Calculated properties

formula; case; theory; remark; result
the aqueous cleavage of the Si-Si bond of SiF-Si at a corner of a ten-atom cage cut from silicon and capped with H, as on a (111) face (a cluster model of silicon) by acid hydrolysis with H3O⁺; 3 further explicit waters, etchant at 1 mol/L, associative path; ωB97M-V/SMD//B3LYP-D4; "this method missed its lab check; a structure keeps a stray imaginary mode; probably too high, as the hydronium must stay beside the bond"; relative Gibbs energy of the pre-reactive complex (25 °C, separated reactants as zero) 36.0 kJ mol⁻¹
Ge-Si bond breaking by NH2O⁻(aq) in SiGe modeled as a GeH(SiH3)(OH)-SiH3 cluster; extra explicit H2O: 3, etchant: 1 mol/L, pathway: direct, no adduct; r²SCAN-D4/SMD//B3LYP-D4; this method missed its lab check; "relative Gibbs energy of the pre-reactive complex (25 °C, separated reactants as zero) -2.5 kJ mol⁻¹; G_rel of the intermediate after bond scission and attachment of a new group to the center (25 °C, reference: separated reactants) 72.3 kJ mol⁻¹; G_rel of the 2nd TS (H transfer, 25 °C, reference: reactants at infinite separation) 72.6 kJ mol⁻¹; product-complex free energy at 25 °C, referenced to the free reactants -6.2 kJ mol⁻¹"
aqueous cleavage of the Si-O bond of Si(OH)3-OSO2OH (a cluster model of SiO2 in sulfuric acid) by water (helped by NH3); 3 additional explicit water molecules, 1 M etchant, associative mechanism; r²SCAN-D4/SMD//B3LYP-D4; this method missed its lab check; "relative Gibbs energy of the pre-reactive complex (25 °C, separated reactants as zero) -100.5 kJ mol⁻¹; ΔG_TS1 relative to the sum of the isolated reactants (Si–O bond making, T = 25 °C) -67.8 kJ mol⁻¹; ΔG_IM relative to the sum of the isolated reactants (adduct intermediate, T = 25 °C) -83.2 kJ mol⁻¹; G(TS2) − G(separated reactants) for the Si–O bond-breaking step at 25 °C -68.6 kJ mol⁻¹; product-complex free energy at 25 °C, referenced to the free reactants -108.1 kJ mol⁻¹"
Hf-O bond breaking in the cluster Hf(OH)3-OZr(OH)3, modelling doped or mixed HfO2, by HF together with H3O⁺ in aqueous solution; 1 M pre-complexed etchant, +3 explicit H2O, new metal-ligand bond forms first; PBE0-D3(BJ)/SMD//B3LYP-D4; "this method missed its lab check; includes the metal's uptake of water; the metal may hold too few waters; forms with a further bridge, which can be much lower, were left out"; "relative Gibbs energy of the pre-reactive complex (25 °C, separated reactants as zero) -124.1 kJ mol⁻¹; relative Gibbs energy of TS2 (2 H transfers, 25 °C, separated reactants = 0) -118.7 kJ mol⁻¹"
the aqueous oxidation of the Si-Si bond of SiH3-SiH3 (a cluster model of silicon) by HO2⁻; 6 further explicit waters, etchant at 1 mol/L, multistep oxidation; LC-ωPBE-D3(BJ)/SMD//B3LYP-D4; this method missed its lab check; "relative Gibbs energy of the pre-reactive complex (25 °C, separated reactants as zero) 17.6 kJ mol⁻¹; ΔG_TS1 relative to the sum of the isolated reactants (Si–O bond making, T = 25 °C) 42.4 kJ mol⁻¹; ΔG (separated reactants → intermediate, bond uncleaved, T = 25 °C) 34.5 kJ mol⁻¹; Gibbs free energy of TS2 (Si–O bond formation, Si–Si and O–O bond cleavage) relative to the separated reactants at 25 °C 92.8 kJ mol⁻¹; product-complex free energy at 25 °C, referenced to the free reactants -486.8 kJ mol⁻¹"
acid-promoted hydrolysis of the Si–C linkage in SiF3–CH2Si(OH)3 (model compound for SiC or SiCO) with aqueous H3O⁺; 3 additional explicit water molecules, 1 M etchant, associative mechanism; ωB97M-V/SMD//B3LYP-D4; "this method missed its lab check; probably too high, as the hydronium must stay beside the bond"; "relative Gibbs energy of the pre-reactive complex (25 °C, separated reactants as zero) 33.6 kJ mol⁻¹; G_rel of the Si–O bond-forming, H-transfer transition state TS1 (25 °C, zero at separated reactants) 103.6 kJ mol⁻¹; ΔG_IM relative to the sum of the isolated reactants (adduct intermediate, T = 25 °C) 74.3 kJ mol⁻¹; G(TS2) − ΣG(isolated reactants) for Si–C bond breaking with H transfer at 25 °C 184.9 kJ mol⁻¹; product-complex free energy at 25 °C, referenced to the free reactants -36.8 kJ mol⁻¹"
aqueous F⁻-assisted H2O2 oxidation of the Si-H bond of SiH2(GeH3)-H, a cluster model for SiGe; microsolvated by 3 additional waters, 1 M etchant with its components preassociated, oxidation via a stepwise route; LC-ωPBE-D3(BJ)/SMD//B3LYP-D4; this method missed its lab check; "relative Gibbs energy of the pre-reactive complex (25 °C, separated reactants as zero) 23.2 kJ mol⁻¹; G(TS1) − ΣG(isolated reactants) at 25 °C (Si–O bond formation and 2 H transfers) 78.7 kJ mol⁻¹; ΔG_IM relative to the sum of the isolated reactants (adduct intermediate, T = 25 °C) 81.2 kJ mol⁻¹; Gibbs free energy change from the separate reactants to transition state 2 (O–H bond formation, Si–H and O–O bond rupture, H transfer) at 25 °C 152.5 kJ mol⁻¹; product-complex free energy at 25 °C, referenced to the free reactants -395.3 kJ mol⁻¹"
aqueous-phase hydrolysis of the In-N linkage by H3O⁺ in the In(NH2)2(NH3)-NHIn(NH2)2(NH3) cluster representing InN; 3 extra explicit H2O, [etchant] = 1 M, hydrolysis pathway; ωB97M-V/C-PCM//B3LYP-D4; "this method missed its lab check; includes the metal's uptake of water; the metal may hold too few waters; forms with a further bridge, which can be much lower, were left out"; "relative Gibbs energy of the pre-reactive complex (25 °C, separated reactants as zero) -333.1 kJ mol⁻¹; G(TS) − ΣG(isolated reactants) for In–N bond cleavage at 25 °C -257.0 kJ mol⁻¹; product-complex free energy at 25 °C, referenced to the free reactants -295.0 kJ mol⁻¹"
H3PO4 attack on the Hf-O bond of the cluster Hf(OH)3-OAl(OH)2(H2O) representing doped or mixed HfO2, aqueous phase; 3 additional explicit water molecules, 1 M etchant, pathway in which the metal first binds the incoming group; ωB97M-V/SMD//B3LYP-D4; "this method missed its lab check; includes the metal's uptake of water; the metal may hold too few waters; forms with a further bridge, which can be much lower, were left out"; "relative Gibbs energy of the pre-reactive complex (25 °C, separated reactants as zero) -91.2 kJ mol⁻¹; ΔG_TS1 relative to the sum of the isolated reactants (Hf–O bond making, T = 25 °C) -67.7 kJ mol⁻¹; free energy at 25 °C of the intermediate with the bond unbroken and a new non-aqua ligand on the metal centre, relative to the isolated reactants -123.5 kJ mol⁻¹; G(TS2) − G(separated reactants) for the Hf–O bond-breaking step at 25 °C -81.9 kJ mol⁻¹; product-complex free energy at 25 °C, referenced to the free reactants -119.2 kJ mol⁻¹"
the aqueous cleavage of the Si-O bond of Si(CH3)2-O in the ring Si(CH3)2O(SiH2O) (a cluster model of a low-k organosilicate) by HF with H3O⁺; 3 further explicit waters, etchant at 1 mol/L, its parts already together, associative path; ωB97M-V/SMD//B3LYP-D4; this method missed its lab check; "relative Gibbs energy of the pre-reactive complex (25 °C, separated reactants as zero) 26.9 kJ mol⁻¹; G_rel of the Si–F bond-forming, H-transfer transition state TS1 (25 °C, zero at separated reactants) 36.3 kJ mol⁻¹; Gibbs free energy of the first intermediate (adduct) relative to the separated reactants at 25 °C 36.2 kJ mol⁻¹; Gibbs energy ΔG of the 2nd intermediate (addition complex) relative to the infinitely separated reactants at 25 °C 23.4 kJ mol⁻¹; Gibbs free energy of TS3 (Si-O bond cleavage) relative to the separated reactants at 25 °C 32.0 kJ mol⁻¹; product-complex free energy at 25 °C, referenced to the free reactants -99.5 kJ mol⁻¹"
Zr-O bond breaking by HF2⁻(aq) in ZrO2 modeled as a Zr(OH)F2-OZr(OH)3 cluster; 3 additional explicit water molecules, 1 M etchant, pathway in which the metal first binds the incoming group; ωB97M-V/SMD//B3LYP-D4; "this method missed its lab check; includes the metal's uptake of water; the metal may hold too few waters; forms with a further bridge, which can be much lower, were left out"; "relative Gibbs energy of the pre-reactive complex (25 °C, separated reactants as zero) -79.1 kJ mol⁻¹; G_rel of the Zr–F bond-forming, H-transfer transition state TS1 (25 °C, zero at separated reactants) -66.3 kJ mol⁻¹; free-energy difference at 25 °C (first intermediate, with the bond intact and a non-water entering group attached to the metal, minus separated reactants) -142.5 kJ mol⁻¹; Gibbs energy of the second transition state relative to the separated reactants (Zr-F forms, Zr-O breaks and H transfer, 25 °C) -106.6 kJ/mol; Gibbs energy of the 2nd intermediate with respect to the infinitely separated reactants at 25 °C (bond retained, new group other than water coordinated to the metal) -169.4 kJ mol⁻¹; Gibbs free energy of TS3 (Zr-O bond cleavage) relative to the separated reactants at 25 °C -123.7 kJ mol⁻¹"
Si-Br cleavage reaction between the OH⁻ anion and halogen-etched silicon in aqueous media (cluster model: Si(SiH3)3-Br); no additional explicit waters, 1 M etchant, direct pathway without adduct formation; DLPNO-CCSD(T)/CBS//B3LYP-D4 plus ωB97M-V/SMD solvation; "this method missed its lab check; with so few waters the separated reactants lie too high, so the etchant seems too reactive"; "relative Gibbs energy of the pre-reactive complex (25 °C, separated reactants as zero) 18.2 kJ mol⁻¹; product-complex free energy at 25 °C, referenced to the free reactants -133.0 kJ mol⁻¹"
aqueous reaction of OH⁻ and N(CH3)4⁺ with SiH(OH)2-NHSiH3 (a model cluster for Si3N4) that breaks the Si–N bond; 3 more waters included explicitly, 1 mol dm⁻³ etchant with its components already associated, proceeds associatively; r²SCAN-D4/SMD//B3LYP-D4; this method missed its lab check; "relative Gibbs energy of the pre-reactive complex (25 °C, separated reactants as zero) -23.3 kJ mol⁻¹; ΔG_TS1 relative to the sum of the isolated reactants (Si–O bond making, T = 25 °C) 29.2 kJ mol⁻¹; ΔG_IM relative to the sum of the isolated reactants (adduct intermediate, T = 25 °C) 2.6 kJ mol⁻¹; Gibbs free energy of TS2 (Si–N bond cleavage with 2 H transfers) relative to the separated reactants at 25 °C 31.4 kJ mol⁻¹; product-complex free energy at 25 °C, referenced to the free reactants -48.3 kJ mol⁻¹"
the aqueous cleavage of the Si-C bond of SiH-CH2 at a corner of the cage Si4(CH2)6, whose other corners bear H (a cluster model of SiC) by F⁻; 3 further explicit waters, etchant at 1 mol/L, associative path; ωB97M-V/C-PCM//B3LYP-D4; this method missed its lab check; "relative Gibbs energy of the pre-reactive complex (25 °C, separated reactants as zero) 45.9 kJ mol⁻¹; ΔG_TS1 relative to the sum of the isolated reactants (Si–F bond making, T = 25 °C) 126.3 kJ mol⁻¹; ΔG_IM relative to the sum of the isolated reactants (adduct intermediate, T = 25 °C) 116.1 kJ mol⁻¹; product-complex free energy at 25 °C, referenced to the free reactants 31.4 kJ mol⁻¹"
Si–Si bond scission by HF2⁻ in water for the silicon model cluster SiH(SiH3)2–SiH3; 4 additional explicit water molecules, 1 M etchant, associative mechanism; ωB97M-V/SMD//B3LYP-D4; this method missed its lab check; "relative Gibbs energy of the pre-reactive complex (25 °C, separated reactants as zero) 24.1 kJ mol⁻¹; G(TS1) − ΣG(isolated reactants) at 25 °C (Si–F bond formation and 2 H transfers) 72.8 kJ mol⁻¹; ΔG_IM relative to the sum of the isolated reactants (adduct intermediate, T = 25 °C) 64.4 kJ mol⁻¹; Gibbs free energy of TS2 (Si–Si cleavage with 2 H transfers) relative to the separated reactants at 25 °C 120.5 kJ mol⁻¹; product-complex free energy at 25 °C, referenced to the free reactants -52.7 kJ mol⁻¹"
aqueous Si-Si bond oxidation reaction Si(SiH3)F2-SiH3 + H2O2 (cluster model of silicon); stepwise oxidative pathway, 1 M etchant, 6 added explicit waters; ωB97M-V/C-PCM//B3LYP-D4; this method missed its lab check; "relative Gibbs energy of the pre-reactive complex (25 °C, separated reactants as zero) 25.1 kJ mol⁻¹; ΔG_IM relative to the sum of the isolated reactants (adduct intermediate, T = 25 °C) 36.5 kJ mol⁻¹; ΔG(TS2) vs. separated reactants (Si–O forming, Si–Si and O–O breaking, 2 H transfers, 25 °C) 73.6 kJ mol⁻¹; product-complex free energy at 25 °C, referenced to the free reactants -531.4 kJ mol⁻¹"
Si-O bond-breaking step in wet etching of SiO2 (modeled by the SiF3-OSi(OH)3 cluster) by liquid water; microsolvated by 4 additional waters, in pure water, associative channel; LC-ωPBE-D3(BJ)/SMD//B3LYP-D4; this method missed its lab check; "relative Gibbs energy of the pre-reactive complex (25 °C, separated reactants as zero) 13.4 kJ mol⁻¹; Gibbs free energy of the first intermediate (adduct) relative to the separated reactants at 25 °C 6.2 kJ mol⁻¹; G_rel of the 2nd TS (H transfer, 25 °C, reference: reactants at infinite separation) 9.4 kJ mol⁻¹; Gibbs energy ΔG of the 2nd intermediate (addition complex) relative to the infinitely separated reactants at 25 °C 1.5 kJ mol⁻¹; ΔG‡ for H transfer via TS3 measured from the separated reactants at 25 °C 25.5 kJ mol⁻¹; Gibbs free energy change for forming the third intermediate (adduct) from the isolated reactants at 25 °C 20.5 kJ mol⁻¹"
the aqueous cleavage of the Si-O bond of Si(OH)3-OTi(OH)3 (a cluster model of a silicate of Ti) by water; 3 further explicit waters, in pure water, associative path; ωB97M-V/SMD//B3LYP-D4; "this method missed its lab check; includes the metal's uptake of water; the metal may hold too few waters; forms with a further bridge, which can be much lower, were left out"; "relative Gibbs energy of the pre-reactive complex (25 °C, separated reactants as zero) -9.6 kJ mol⁻¹; G_rel of the Si–O bond-forming, H-transfer transition state TS1 (25 °C, zero at separated reactants) 52.0 kJ mol⁻¹; ΔG_IM relative to the sum of the isolated reactants (adduct intermediate, T = 25 °C) 38.4 kJ mol⁻¹; G(TS2) − G(separated reactants) for the Si–O bond-breaking step at 25 °C 52.4 kJ mol⁻¹; product-complex free energy at 25 °C, referenced to the free reactants 15.8 kJ mol⁻¹"
the aqueous cleavage of the B-O bond of B(OH)2-OSi(OH)3 (a cluster model of borosilicate glass) by OH⁻; 1 further explicit water, etchant at 1 mol/L, associative path; PBE0-D3(BJ)/SMD//B3LYP-D4; "this method missed its lab check; with so few waters the separated reactants lie too high, so the etchant seems too reactive"; "relative Gibbs energy of the pre-reactive complex (25 °C, separated reactants as zero) -47.9 kJ mol⁻¹; G(TS1) − ΣG(isolated reactants) at 25 °C (B–O bond formation and 2 H transfers) -12.6 kJ mol⁻¹; ΔG_IM relative to the sum of the isolated reactants (adduct intermediate, T = 25 °C) -51.4 kJ mol⁻¹; G(TS2) − G(separated reactants) for the B–O bond-breaking step at 25 °C 0.2 kJ mol⁻¹; product-complex free energy at 25 °C, referenced to the free reactants -48.9 kJ mol⁻¹"
aqueous cleavage of the Si-H bond of Si-H at a corner of a ten-atom cage cut from silicon and capped with H, as on a (111) face (a cluster model of silicon) by OH⁻ with N(CH3)4⁺; 3 more waters included explicitly, 1 mol dm⁻³ etchant with its components already associated, proceeds associatively; r²SCAN-D4/SMD//B3LYP-D4; this method missed its lab check; "relative Gibbs energy of the pre-reactive complex (25 °C, separated reactants as zero) 28.0 kJ mol⁻¹; ΔG_TS1 relative to the sum of the isolated reactants (Si–O bond making, T = 25 °C) 54.8 kJ mol⁻¹; Gibbs free energy of the first intermediate (adduct) relative to the separated reactants at 25 °C 28.5 kJ mol⁻¹; G(TS2) − G(separated reactants) for the Si–H bond-breaking step at 25 °C 69.5 kJ mol⁻¹; G(INT2) − G(separated reactants) at 25 °C (bond broken, new group on the center) 47.0 kJ mol⁻¹; product-complex free energy at 25 °C, referenced to the free reactants -67.2 kJ mol⁻¹"
Al-O bond breaking by OH⁻(aq) in Al2O3 modeled as an AlCl2(H2O)-OAl(OH)2(H2O) cluster; 3 extra explicit H2O, [etchant] = 1 M, hydrolysis pathway; LC-ωPBE-D3(BJ)/SMD//B3LYP-D4; "this method missed its lab check; includes the metal's uptake of water; the metal may hold too few waters; forms with a further bridge, which can be much lower, were left out"; "relative Gibbs energy of the pre-reactive complex (25 °C, separated reactants as zero) -63.7 kJ mol⁻¹; G(TS) − ΣG(isolated reactants) for Al–O bond cleavage at 25 °C -39.7 kJ mol⁻¹; product-complex free energy at 25 °C, referenced to the free reactants -60.8 kJ mol⁻¹"
the aqueous cleavage of the Ge-Ge bond of Ge(GeH3)2(OH)-GeH3 (a cluster model of germanium) by OH⁻ with N(CH3)4⁺; 3 further explicit waters, etchant at 1 mol/L, its parts already together, direct path with no adduct; ωB97M-V/C-PCM//B3LYP-D4; this method missed its lab check; "relative Gibbs energy of the pre-reactive complex (25 °C, separated reactants as zero) 1.7 kJ mol⁻¹; G_rel of the intermediate after bond scission and attachment of a new group to the center (25 °C, reference: separated reactants) 34.6 kJ mol⁻¹; G_rel of the 2nd TS (H transfer, 25 °C, reference: reactants at infinite separation) 71.5 kJ mol⁻¹; product-complex free energy at 25 °C, referenced to the free reactants 6.9 kJ mol⁻¹"
cleavage of the Ge-H bond of Ge(SiH3)3-H (a cluster model of SiGe) by F⁻ with NH4⁺ in aqueous solution; 3 additional explicit water molecules, 1 M preassociated etchant, direct pathway without adduct formation; PBE0-D3(BJ)/SMD//B3LYP-D4; this method missed its lab check; "relative Gibbs energy of the pre-reactive complex (25 °C, separated reactants as zero) 25.3 kJ mol⁻¹; Gibbs energy of the activated complex minus that of the isolated reactants at 25 °C (Ge–F formation and Ge–H rupture with transfer of hydrogen) 148.7 kJ mol⁻¹; product-complex free energy at 25 °C, referenced to the free reactants 77.7 kJ mol⁻¹"
aqueous cleavage of the Si-O bond of Si(C2H5)(CH3)2-OSiH3 (a cluster model of a silylated oxide or low-k film) by water (helped by H3PO4); extra explicit H2O: 3, etchant: 1 mol/L, pathway: direct, no adduct; ωB97M-V/C-PCM//B3LYP-D4; this method missed its lab check; "relative Gibbs energy of the pre-reactive complex (25 °C, separated reactants as zero) 24.2 kJ mol⁻¹; free-energy barrier from the separated reactants for forming one Si–O bond and cleaving another Si–O bond with 2 hydrogen transfers at 25 °C 110.7 kJ mol⁻¹; product-complex free energy at 25 °C, referenced to the free reactants 32.9 kJ mol⁻¹"
the aqueous oxidation of the Si-Si bond of SiH(OH)-Si on an edge of a ten-atom cage cut from silicon and capped with H, as on a (100) face (a cluster model of silicon) by ClO⁻; 3 further explicit waters, etchant at 1 mol/L, multistep oxidation; PBE0-D3(BJ)/SMD//B3LYP-D4; this method missed its lab check; "relative Gibbs energy of the pre-reactive complex (25 °C, separated reactants as zero) 12.5 kJ mol⁻¹; ΔG_TS1 relative to the sum of the isolated reactants (Si–O bond making, T = 25 °C) 42.1 kJ mol⁻¹; ΔG_IM relative to the sum of the isolated reactants (adduct intermediate, T = 25 °C) 30.5 kJ mol⁻¹; Gibbs energy of the second transition state relative to the separated reactants (Si-O forms, Si-Si breaks and O-Cl breaks, 25 °C) 38.1 kJ/mol; product-complex free energy at 25 °C, referenced to the free reactants -439.0 kJ mol⁻¹"
aqueous cleavage of the Si-Si bond of Si(OH)F-Si on an edge of a ten-atom silicon cage capped with H, as on a (100) face (a cluster model of silicon), by water (helped by NH3); 3 additional explicit water molecules, 1 M etchant, associative mechanism; ωB97M-V/SMD//B3LYP-D4; this method missed its lab check; "relative Gibbs energy of the pre-reactive complex (25 °C, separated reactants as zero) 3.5 kJ mol⁻¹; G_rel of the Si–O bond-forming, H-transfer transition state TS1 (25 °C, zero at separated reactants) 42.5 kJ mol⁻¹; Gibbs free energy of the first intermediate (adduct) relative to the separated reactants at 25 °C 4.4 kJ mol⁻¹; ΔG‡ of TS2 (Si–Si scission, 25 °C) measured from the separated reactants 29.7 kJ mol⁻¹; G(INT2) − G(separated reactants) at 25 °C (bond broken, new group on the center) -2.8 kJ mol⁻¹; ΔG‡ for H transfer via TS3 measured from the separated reactants at 25 °C 10.9 kJ mol⁻¹"
reaction of aqueous OH⁻ with the B(NH2)2–NHB(NH2)2 cluster (BN model) breaking the B–N bond; 3 additional explicit water molecules, 1 M etchant, associative mechanism; PBE0-D3(BJ)/SMD//B3LYP-D4; this method missed its lab check; "relative Gibbs energy of the pre-reactive complex (25 °C, separated reactants as zero) 28.3 kJ mol⁻¹; ΔG_TS1 relative to the sum of the isolated reactants (B–O bond making, T = 25 °C) 99.0 kJ mol⁻¹; Gibbs free energy of the first intermediate (adduct) relative to the separated reactants at 25 °C 54.9 kJ mol⁻¹; G_rel of the 2nd TS (H transfer, 25 °C, reference: reactants at infinite separation) 69.4 kJ mol⁻¹; Gibbs energy ΔG of the 2nd intermediate (addition complex) relative to the infinitely separated reactants at 25 °C 66.4 kJ mol⁻¹; Gibbs free energy of TS3 (B-N bond cleavage) relative to the separated reactants at 25 °C 75.3 kJ mol⁻¹"
aqueous etching of the Si-Si bond of an edge SiF2-Si on a ten-atom silicon cage capped with H (a cluster model of a (100) silicon face) by neutral HF with H3O⁺; 3 more waters included explicitly, 1 mol dm⁻³ etchant with its components already associated, proceeds associatively; ωB97M-V/SMD//B3LYP-D4; this method missed its lab check; "relative Gibbs energy of the pre-reactive complex (25 °C, separated reactants as zero) 35.9 kJ mol⁻¹; G_rel of the Si–F bond-forming, H-transfer transition state TS1 (25 °C, zero at separated reactants) 46.7 kJ mol⁻¹; Gibbs free energy of the first intermediate (adduct) relative to the separated reactants at 25 °C 43.5 kJ mol⁻¹; G(INT2) − G(separated reactants) at 25 °C (bond broken, new group on the center) 86.8 kJ mol⁻¹; Gibbs energy ΔG of transition state 3 (involving 2 hydrogen transfers) at 25 °C referenced to the reactants at infinite separation 93.1 kJ mol⁻¹; product-complex free energy at 25 °C, referenced to the free reactants -86.0 kJ mol⁻¹"
NH2O⁻-induced Ge–Ge cleavage of Ge(GeH3)3-GeH3 in water (cluster model for Ge); extra explicit H2O: 3, etchant: 1 mol/L, pathway: direct, no adduct; ωB97M-V/SMD//B3LYP-D4; this method missed its lab check; "relative Gibbs energy of the pre-reactive complex (25 °C, separated reactants as zero) 24.3 kJ mol⁻¹; G_rel of the intermediate after bond scission and attachment of a new group to the center (25 °C, reference: separated reactants) 80.6 kJ mol⁻¹; G_rel of the 2nd TS (H transfer, 25 °C, reference: reactants at infinite separation) 130.6 kJ mol⁻¹; product-complex free energy at 25 °C, referenced to the free reactants 53.0 kJ mol⁻¹"
the aqueous cleavage of the Si-Cl bond of Si(SiH3)3-Cl (a cluster model of silicon after a halogen's etch) by water; no further explicit waters, etchant at 1 mol/L, direct path with no adduct; PBE0-D3(BJ)/SMD//B3LYP-D4; this method missed its lab check; "relative Gibbs energy of the pre-reactive complex (25 °C, separated reactants as zero) 17.7 kJ mol⁻¹; ΔG(separated reactants → TS, 25 °C) for concerted Si–O formation, Si–Cl cleavage and H transfer 107.0 kJ mol⁻¹; product-complex free energy at 25 °C, referenced to the free reactants 34.7 kJ mol⁻¹"
the aqueous cleavage of the Si-O bond of Si(OSiH3)2(O⁻)-OSiH3 (a cluster model of SiO2 in an alkali) by H3PO4; 3 further explicit waters, etchant at 1 mol/L, associative path; r²SCAN-D4/SMD//B3LYP-D4; this method missed its lab check; "relative Gibbs energy of the pre-reactive complex (25 °C, separated reactants as zero) -50.0 kJ mol⁻¹; ΔG_TS1 relative to the sum of the isolated reactants (Si–O bond making, T = 25 °C) -13.0 kJ mol⁻¹; ΔG_IM relative to the sum of the isolated reactants (adduct intermediate, T = 25 °C) -25.0 kJ mol⁻¹; Gibbs free energy ΔG at 25 °C of the second transition state, in which the Si–O bond breaks and H is transferred, referenced to infinitely separated reactants 6.9 kJ mol⁻¹; product-complex free energy at 25 °C, referenced to the free reactants -45.7 kJ mol⁻¹"
the aqueous cleavage of the Ge-Ge bond of GeH2(GeH3)-GeH3 (a cluster model of germanium) by OH⁻; 6 further explicit waters, etchant at 1 mol/L, direct path with no adduct; ωB97M-V/C-PCM//B3LYP-D4; this method missed its lab check; "relative Gibbs energy of the pre-reactive complex (25 °C, separated reactants as zero) 40.3 kJ mol⁻¹; G_rel of the intermediate after bond scission and attachment of a new group to the center (25 °C, reference: separated reactants) 80.7 kJ mol⁻¹; G_rel of the 2nd TS (H transfer, 25 °C, reference: reactants at infinite separation) 109.5 kJ mol⁻¹; product-complex free energy at 25 °C, referenced to the free reactants 40.5 kJ mol⁻¹"